DFT results

According to r²SCAN, the BaAl₄(1 0 1) surface [I4/mmm] has a surface energy γ of 0.89 J m⁻².
According to r²SCAN+rVV10, the Tl₂Zr₄Te₅(0001) surface [R3m] has a surface energy γ of 0.27 J m⁻².